{"formula": "RuCl(CO)3 adsorbed on Ru(0001)", "xc": "rev-vdW-DF2", "Ru-Cl bond length of the adsorbed species [Å]": 2.50}